With SevenNet-0 (machine-learned potential), we obtain for the (11-20) face of RuMo (P-6m2) (6.9 Å film) a surface energy of 3.1 J/m². Calculations on a neutral Zr vacancy (4-fold site) in HfZr2SiO8 (I-4) (24-atom cell) with GGA-PBEsol yield a net spin moment of the cell of 3.999 μB and a largest spin moment on one atom of 0.537 μB. With MACE-MPA-0 (machine-learned potential), we obtain for BiYbSb (Amm2) a volume of 30 Å³ per atom. Calculations on a neutral tellurium vacancy (V(Te)) in alpha-MoTe2 (24-atom cell, Te-rich) with rev-vdW-DF2 yield a formation energy of 2.9 eV. With PET-OMat-S (machine-learned potential), we obtain for the (10-10) face of hexagonal close-packed Pd (9.4 Å film) a surface energy of 1.3 J/m². As measured, Pd (fcc, Fm-3m) has a mean surface energy of 2.1 J/m². With GGA-PBEsol, we obtain for Ta substituting for Mo in Li2ZrMoO6 (R3) (1 in 4) a lattice constant a of 5.249 Å, a lattice constant c of 14.04 Å, a mean distance from the doped site to its 6 nearest neighbours of 1.991 Å and a change in volume per atom of 0.494 %. Calculations on FeCoNi (P3m1) with rev-vdW-DF2 yield a density of states within about 0.2 eV of the Fermi level of 1.298 states/eV per atom, a mean Fermi velocity of 2.378 10⁵ m/s, a spin polarisation near the Fermi level of -58.38 % and a largest spin moment on one atom of 2.309 μB. With r²SCAN, we obtain for a neutral titanium vacancy (V(Ti)) (site 1 of 2) in ordered Ba0.5Sr0.5TiO3 (R3m) (40-atom cell) (remark: doubtful: the moment doesn't fit the electron count, so bands are partly filled on this k-mesh) a net spin moment of the cell of 3.584 μB and a largest spin moment on one atom of 0.390 μB.